Simulation summary

With ωB97X-D3(BJ), we obtain for the TaBr5···HCOOH precursor complex on the gas-phase protolysis pathway to Ta(HCOO)Br4 + HBr (singlet) a d(Ta–Br) for the bond broken by the reaction of 2.56 Å, a bond order (Mayer) of the Ta–Br bond broken on going from reactants to products of 0.90, a d(H–O) for the bond broken by the reaction of 0.99 Å, a bond order (Mayer) of the H–O bond broken on going from reactants to products of 0.87, a r(Ta–O) for the bond made in the reaction of 2.22 Å and a Ta-O Mayer bond order (bond formed by the reaction) of 0.40. With ωB97X-D3(BJ), we obtain for gaseous TaBr4⁺ (singlet, cation of: tantalum tetrabromide) a distance from central Ta to ligand Br of 2.343 Å, a smallest Br–Ta–Br bond angle of 109 deg and a maximum bond angle θ(Br-Ta-Br) of 110 deg. Calculations on the product complex for the gas-phase ligand-exchange reaction TaBr5 + Zn(C2H5)2 → Ta(C2H5)Br4 + Zn(C2H5)Br (singlet) with ωB97X-D3(BJ) yield a d(Ta–Br) for the bond broken by the reaction of 2.64 Å, a bond order (Mayer) of the Ta–Br bond broken on going from reactants to products of 0.72, a d(Zn–C) for the bond broken by the reaction of 4.50 Å, a bond order (Mayer) of the Zn–C bond broken on going from reactants to products of 0.00, a r(Ta–C) for the bond made in the reaction of 2.13 Å and a Ta-C Mayer bond order (bond formed by the reaction) of 1.13. Calculations on the transition state of the gas-phase protolysis TaBr5 + N2H4 → Ta(NH2NH)Br4 + HBr (singlet path, step 1 of 2) with ωB97X-D3(BJ) yield a d(Ta–Br) for the bond broken by the reaction of 3.76 Å, a bond order (Mayer) of the Ta–Br bond broken on going from reactants to products of 0.17, a d(H–N) for the bond broken by the reaction of 1.05 Å, a bond order (Mayer) of the H–N bond broken on going from reactants to products of 0.82, a r(Ta–N) for the bond made in the reaction of 2.19 Å and a Ta-N Mayer bond order (bond formed by the reaction) of 1.21. With ωB97X-D3(BJ), we obtain for an intermediate species in the vapor-phase ligand exchange of TaBr5 with AlI3 producing TaBr4I and AlBrI2 (singlet, with both the old and the new bonds) a d(Ta–Br) for the bond broken by the reaction of 2.71 Å, a bond order (Mayer) of the Ta–Br bond broken on going from reactants to products of 0.57, a d(Al–I) for the bond broken by the reaction of 2.58 Å, a bond order (Mayer) of the Al–I bond broken on going from reactants to products of 0.74, a r(Ta–I) for the bond made in the reaction of 2.87 Å and a Ta-I Mayer bond order (bond formed by the reaction) of 0.69. With ωB97X-D3(BJ), we obtain for gaseous TaBr2⁻ (triplet, anion of: tantalum dibromide) (remark: a ground state's spin is unsure) a distance from central Ta to ligand Br of 2.490 Å and a Br–Ta–Br valence angle of 180 deg. With ωB97X-D3(BJ), we obtain for the transition state of the gas-phase silylation TaBr5 + SiH2Cl2 → Ta(SiHCl2)Br4 + HBr (singlet path) a breaking Ta–Br bond length of 2.84 Å, a Mayer bond index of the breaking Ta···Br bond of 0.48, a breaking H–Si bond length of 2.05 Å, a Mayer bond index of the breaking H···Si bond of 0.11, a Ta···Si separation in the nascent bond of 2.74 Å and a Mayer bond index for the forming Ta-Si bond of 0.77. Calculations on an intermediate of the gas-phase ligand exchange TaBr5 + Al(CH3)3 → Ta(CH3)Br4 + Al(CH3)2Br (singlet, with both the old and the new bonds) with ωB97X-D3(BJ) yield a d(Ta–Br) for the bond broken by the reaction of 2.67 Å, a bond order (Mayer) of the Ta–Br bond broken on going from reactants to products of 0.63, a d(Al–C) for the bond broken by the reaction of 2.13 Å, a bond order (Mayer) of the Al–C bond broken on going from reactants to products of 0.51, a r(Ta–C) for the bond made in the reaction of 2.35 Å and a Ta-C Mayer bond order (bond formed by the reaction) of 0.69. Calculations on the gas-phase abstraction TaBr5 + CH3 → TaBr4 + CH3Br with ωB97X-D3(BJ) yield a bond length r(Ta–Br) (reactant 1, reacting bond) of 2.46 Å, a Mayer's bond order for the reacting tantalum-bromine bond in the first-listed reactant of 1.15 and a Hirshfeld charge q_Ta in reactant 1 of 0.48 e. Calculations on gaseous TaBr4 (name: tantalum tetrabromide) with ωB97X-D3(BJ) yield a distance from central Ta to ligand Br of 2.413 Å, a smallest Br–Ta–Br bond angle of 105 deg and a maximum bond angle θ(Br-Ta-Br) of 118 deg. With ωB97X-D3(BJ), we obtain for an intermediate species in the vapor-phase ligand exchange of TaBr5 with AlCl3 producing TaBr4Cl and AlBrCl2 (singlet, with both the old and the new bonds) a d(Ta–Br) for the bond broken by the reaction of 2.71 Å, a bond order (Mayer) of the Ta–Br bond broken on going from reactants to products of 0.56, a d(Al–Cl) for the bond broken by the reaction of 2.22 Å, a bond order (Mayer) of the Al–Cl bond broken on going from reactants to products of 0.75, a r(Ta–Cl) for the bond made in the reaction of 2.58 Å and a Ta-Cl Mayer bond order (bond formed by the reaction) of 0.53. Calculations on the gas-phase abstraction TaBr5 + SiCl3 → TaBr4 + SiBrCl3 with ωB97X-D3(BJ) yield a bond length r(Ta–Br) (reactant 1, reacting bond) of 2.46 Å, a Mayer's bond order for the reacting tantalum-bromine bond in the first-listed reactant of 1.15 and a Hirshfeld charge q_Ta in reactant 1 of 0.48 e.